Zr2AuGa (space group I4/mmm) by PBEsol (remark: doubtful) -> direction-averaged Drude plasma frequency 5.415 eV, ω<sub>p</sub> (basal plane) 5.953 eV
Mg<sub>4</sub>ZnGa (space group P4/mmm, #123) by r2SCAN -> direction-averaged Drude plasma frequency 8.126 eV, ω<sub>p</sub> (basal plane) 8.213 eV, ω<sub>p</sub> ∥ c 7.951 eV, product of resistivity and electron mean free path, averaged over directions 9.702 10⁻¹⁶ Ω m², product of resistivity and electron mean free path in the ab plane 9.520 10⁻¹⁶ Ω m², ρλ product along [001] 10.09 10⁻¹⁶ Ω m²